Calculated properties

formula; symmetry; system; method; remark; result
Ta13W3; Amm2; neutral W vacancy (next to 7 Ta and 1 W), 32-atom cell, W-rich; r2SCAN meta-GGA; -; ΔE_f 3.30 eV
Co-Pd-Ni compound Co3PdNi3; #107; -; EAM (force field); -; softest optical mode frequency at q = 0 (negative if unstable) 81.33 cm⁻¹
Pb7Ge5O16; Pm; -; MACE-MPA-0 (machine-learned potential); doubtful: it relaxed to a cell whose proportions differ from the given one's by over 8%; ΔH_mix relative to Pb3O4 (P42/mbc) and Ge3O4 (P42/mbc) 122.7 meV per atom
Ta-Pd-Zn compound TaPd5Zn4; #123; -; PET-MAD-S 1.6 (machine-learned potential); -; bulk modulus B_0 142 GPa
InGaB2As4; P1; Ge substituting for Ga, 1 in 4; r2SCAN-L; -; theoretical E_LUMO − E_HOMO 0.000 eV
Mg-Y-Au compound Mg3Y2Au4; -; (10-10) thin film, thickness t ≈ 8 Å (ordered-cell indices); HSE06 hybrid DFT; -; density of states N(E) averaged over approximately E_F ± 0.2 eV 0.416 states/eV per atom
Sr2Pt2In; C2/c; (100) surface, 9.9 Å film; AM05; doubtful: it includes the strain energy of another functional's geometry; surface energy σ 1.03 J m⁻²
copper tin fluoride (CuSnF6); #2; -; HSE06 hybrid DFT; -; "a-axis lattice constant 5.233 Å; b-axis lattice constant 5.331 Å; cell length c 5.458 Å; theoretical density 4.310 g/cm³; avg. NN distance r_NN 1.941 Å; average distance from Sn to its 6 nearest neighbors 1.977 Å"